Calculated properties

Crystal	Case	Functional	Remark	Result
fluorinated wurtzite ZnO(10-10) slab, 11.9 F per nm²	surface O atom (bonded to H and 2 Zn; 1.8 Å below the adsorbate-free surface's top heavy atom) beside reacted HCl (split into Cl (on Zn) and H (on O)), adsorption density 0.75 nm⁻²	PBEsol ΔSCF on r²SCAN+rVV10 geometries	its lab check passed, but had no case like this; the surface is metastable, as it has a lower form; other products may be lower	core-level O 1s binding energy (from the vacuum level of the adsorbate-free surface, calibrated to one measured line) 538.95 eV; core-level O 1s binding-energy shift (relative to the substrate's own line) 1.76 eV
fluorinated rutile TiO2(110), with 5.2 terminal F and 5.2 bridging F per nm²	band of the symmetric Ti-F stretch of F bonded to two Ti (mixed with the motion of the slab's own bonds; 6 modes per cell), 1.1 nm² supercell	DFT (PBEsol)	such values missed their lab check in r2SCAN+rVV10; one of several forms of this termination; less sure, as it couples to atoms that were held	harmonic wavenumber (intensity-weighted mean) 530 cm-1